formula & symmetry & case & functional & remark & result \\
\hline
Cs₂LiYI₆ & Fm-3m & uniaxial strain ∥ [110]: -1% & DFT-PBEsol & - & computed smallest direct gap 2.874 eV \\
Pt10PbGe & Pmmm & - & DFT (LDA) & doubtful: it includes the strain energy of another functional's geometry & formation energy per atom -0.04 eV atom⁻¹ \\